Computed values

hydroxylated (101) surface of α-cristobalite SiO₂ with 4.9 single silanol groups nm⁻², etch step (*O)2SiF2 + HF(g) + H2O(g) → (*O)SiF3 + *OH + H2O(g) (HF breaking the Si-O back bond, with H2O as the proton's relay; once the site has reacted with 1 HF), simulation cell with a 1.63 nm² cross-section parallel to the surface by RPBE//r2SCAN+rVV10 (remark: r2SCAN+rVV10 missed its lab check on barriers; the saddle may be that of another motion) -> forward activation barrier starting from the adsorbed reactant 1.27 eV, energy of the transition state relative to the isolated reactants 0.57 eV, backward barrier from the adsorbed product state 0.92 eV
theta-Al₂O₃, Hf-H pair (Hf(Al)–Hᵢ), charge -1, Cs symmetry, local vibrational mode: the 3rd highest of 3 by r2SCAN -> fraction of the mode's kinetic energy localized on the defect's H atom 0.97